First-principles data

Within DFT-r2SCAN, NbScO₄ [F4̄3m] is found to have a density of 1.969 g/cm³, a mean distance to the nearest neighbour of 1.863 Å, a lattice constant a of 8.798 Å and a mean distance from the Sc site to its 4 nearest neighbours of 1.968 Å.
Al₃GaIn₂Sb₆ [P31m] was studied in DFT-r2SCAN, where its density equals 4.939 g/cm³, its mean distance to the nearest neighbour equals 2.688 Å, its lattice constant a equals 7.683 Å, its lattice constant c equals 7.306 Å and its mean distance from the Sb site to its 4 nearest neighbours equals 2.726 Å.
Within DFT-r2SCAN, TlAgCs₂Cl₅F [I4mm] is found to have a density of 4.588 g/cm³, a mean distance to the nearest neighbour of 2.718 Å, a lattice constant a of 7.507 Å, a lattice constant c of 9.947 Å, a mean distance from F to its 2 nearest neighbours of 2.310 Å and a mean distance from Cl to its 2 nearest neighbours of 2.664 Å.
Co₉MoV₂ [P3̄m1] was studied in DFT-r2SCAN, where its density equals 9.376 g/cm³, its mean distance to the nearest neighbour equals 2.459 Å, its lattice constant a equals 4.955 Å, its lattice constant c equals 6.066 Å, its mean distance from V to its 12 nearest neighbours equals 2.472 Å and its mean distance from Mo to its 12 nearest neighbours equals 2.488 Å.
CaTaO3 [Imma] was studied in DFT-r2SCAN, where its density equals 7.253 g/cm³, its mean distance to the nearest neighbour equals 2.096 Å, its lattice constant a equals 5.608 Å, its lattice constant b equals 7.835 Å, its lattice constant c equals 5.608 Å and its mean distance from the Ca site to its 12 nearest neighbours equals 2.811 Å.
NaK₅O₂S [Cm] was studied in DFT-PBEsol, where its density equals 1.889 g/cm³, its mean distance to the nearest neighbour equals 2.489 Å, its lattice constant a equals 6.860 Å, its lattice constant b equals 11.38 Å, its lattice constant c equals 6.386 Å and its β of the conventional cell equals 94.70 °.
Si₆C₃Sn₂Ge [Fmm2] was studied in DFT-r2SCAN, where its density equals 3.992 g/cm³, its mean distance to the nearest neighbour equals 1.983 Å, its lattice constant a equals 8.925 Å, its lattice constant b equals 10.86 Å, its lattice constant c equals 8.831 Å and its mean distance from Sn to its 2 nearest neighbours equals 2.232 Å.
Ca2Mg4Te3S3 [C2/m] was studied in DFT-PBEsol, where its density equals 3.853 g/cm³, its mean distance to the nearest neighbour equals 2.704 Å, its lattice constant a equals 20.76 Å, its lattice constant b equals 4.008 Å, its lattice constant c equals 7.186 Å and its β of the conventional cell equals 108.9 °.
La₄Se₃O [Pm3̄m] was studied in DFT-PBEsol, where its density equals 6.676 g/cm³, its mean distance to the nearest neighbour equals 2.929 Å, its lattice constant a equals 5.859 Å, its mean distance from Se to its 6 nearest neighbours equals 2.929 Å and its mean distance from O to its 6 nearest neighbours equals 2.929 Å.
Within DFT-r2SCAN, Cd2TeO [P-4m2] is found to have a density of 6.415 g/cm³, a mean distance to the nearest neighbour of 2.403 Å, a mean distance from Te to its 4 nearest neighbours of 2.790 Å and a mean distance from O to its 4 nearest neighbours of 2.274 Å.
AlGa₃Sb₂Bi₂ [Fmm2] was studied in DFT-r2SCAN, where its density equals 6.107 g/cm³, its mean distance to the nearest neighbour equals 2.691 Å, its lattice constant a equals 8.829 Å, its lattice constant b equals 8.833 Å, its lattice constant c equals 12.52 Å and its mean distance from Ga to its 4 nearest neighbours equals 2.704 Å.
In₂YRbI₆ [R3] was studied in DFT-PBEsol, where its density equals 4.257 g/cm³, its mean distance to the nearest neighbour equals 3.133 Å, its lattice constant a equals 8.464 Å, its lattice constant c equals 21.98 Å and its mean distance from the I site to its first shell of neighbours equals 3.012 Å.
CaMgZn2Bi2N6 [P1] was studied in DFT-r2SCAN, where its density equals 6.457 g/cm³, its mean distance to the nearest neighbour equals 2.073 Å, its lattice constant a equals 5.565 Å, its lattice constant b equals 6.077 Å, its lattice constant c equals 6.080 Å and its mean distance from Mg to its 4 nearest neighbours equals 2.124 Å.
ZrSc₂Se₄ [Cmmm] was studied in DFT-PBEsol, where its density equals 5.453 g/cm³, its mean distance to the nearest neighbour equals 2.662 Å, its lattice constant a equals 7.671 Å, its lattice constant b equals 10.56 Å, its lattice constant c equals 3.736 Å and its mean distance from the Zr site to its 6 nearest neighbours equals 2.723 Å.
Within DFT-r2SCAN, AlTe [Fm3̄m] (+1.5% uniaxial strain along [001]) is found to have a density of 5.105 g/cm³, a mean distance to the nearest neighbour of 2.912 Å, a shortest distance from Al to its first shell of neighbours of 2.912 Å, a longest distance from Al to its first shell of neighbours of 2.964 Å and a mean transverse strain of -0.288 %.
In₂Au₂TeSe₃ [C2] was studied in DFT-r2SCAN, where its density equals 7.111 g/cm³, its mean distance to the nearest neighbour equals 2.536 Å, its lattice constant a equals 13.06 Å, its lattice constant b equals 6.251 Å, its lattice constant c equals 6.359 Å and its β of the conventional cell equals 117.3 °.
PbMg₂SiSb₄ [I4̄] was studied in DFT-r2SCAN, where its density equals 4.816 g/cm³, its mean distance to the nearest neighbour equals 2.688 Å, its lattice constant a equals 6.491 Å, its lattice constant c equals 12.62 Å and its mean distance from the Sb site to its 4 nearest neighbours equals 2.790 Å.
ZnCa₂Te₃ [P3̄m1] was studied in DFT-r2SCAN, where its density equals 4.965 g/cm³, its mean distance to the nearest neighbour equals 3.047 Å, its lattice constant a equals 4.350 Å, its lattice constant c equals 10.78 Å and its mean distance from the Zn site to its 6 nearest neighbours equals 2.950 Å.
Within DFT-r2SCAN, HgCdTe₂ [R3m] is found to have a density of 6.669 g/cm³, a mean distance to the nearest neighbour of 2.841 Å, a lattice constant a of 4.646 Å, a lattice constant c of 22.71 Å and a mean distance from the Te site to its 4 nearest neighbours of 2.843 Å.
AlCd₃ScO₆ [R3m] was studied in DFT-r2SCAN, where its density equals 5.725 g/cm³, its mean distance to the nearest neighbour equals 2.055 Å, its lattice constant a equals 3.362 Å, its lattice constant c equals 44.91 Å and its mean distance from the Cd site to its 4 nearest neighbours equals 2.156 Å.
Cd₂BeSe₃ [P3m1] was studied in DFT-r2SCAN, where its density equals 5.252 g/cm³, its mean distance to the nearest neighbour equals 2.442 Å, its lattice constant a equals 4.089 Å, its lattice constant c equals 20.56 Å and its mean distance from the Be site to its 4 nearest neighbours equals 2.381 Å.
Within DFT-HSE06, GaCu₂BTe₃Se [P1] is found to have a density of 5.968 g/cm³, a mean distance to the nearest neighbour of 2.304 Å, a lattice constant a of 5.761 Å, a lattice constant b of 5.807 Å, a lattice constant c of 6.863 Å and a mean distance from Se to its nearest neighbour of 2.087 Å.
Within DFT-r2SCAN, RuCu3 [P-6m2] is found to have a density of 9.911 g/cm³, a mean distance to the nearest neighbour of 2.547 Å, a lattice constant a of 2.582 Å, a lattice constant c of 8.466 Å and a mean distance from the Ru site to its 12 nearest neighbours of 2.613 Å.
Sn₂Pb₂CaSr₃O₁₂ [P1] was studied in DFT-r2SCAN, where its density equals 6.911 g/cm³, its mean distance to the nearest neighbour equals 2.155 Å, its lattice constant a equals 5.746 Å, its lattice constant b equals 5.862 Å, its lattice constant c equals 8.179 Å and its mean distance from Sr to its 8 nearest neighbours equals 2.673 Å.